Simulation summary

Within HSE06 at r2SCAN's lattice, a V_Si-P_Si pair in 4H-SiC [P6_3mc] (4H polytype, charge state -3, point group Cs) (remark: the defect has a further local mode, which wasn't calculated) is found to have a shortest P–C bond length at the defect of 1.692 Å.